Simulation summary

| compound | symmetry | experiment | functional | heat of formation [eV atom⁻¹] |
|---|---|---|---|---|
| Fe2Cr3O12 | Pbcn | - | r2SCAN+U | -1.63 |
| SrTiO3 | R-3 | SrTiO3 (Pm-3m): formation enthalpy = -1672.4 kJ/mol (298 K) | r2SCAN | -3.33 |
| Tl2Pd2US4 | C2/m | - | r2SCAN | -0.87 |
| TiFeAs | Pnma | - | r2SCAN | -0.67 |